Calculations on WGeSi(110) surface (I4mm, #107) (9.2 Å thick film) with vdW-DF (remark: doubtful) yield a near-Fermi-level density of states (DOS, window half-width ≈ 0.2 eV) of 0.553 states/eV per atom.
With DFT (PBE), we obtain for HfMoN2(11-20) surface (P-6m2, #187) (7.3 Å thick film) a near-Fermi-level density of states (DOS, window half-width ≈ 0.2 eV) of 0.543 states/eV per atom.
With DFT (PBE), we obtain for WTiO4(100) surface (I-4m2, #119) (5.9 Å thick film) a near-Fermi-level density of states (DOS, window half-width ≈ 0.2 eV) of 0.549 states/eV per atom.
Calculations on a freestanding sheet of HfZrSe2Te2 (P2/m, #10) (1L) with rev-vdW-DF2 yield a near-Fermi-level density of states (DOS, window half-width ≈ 0.2 eV) of 0.128 states/eV per atom.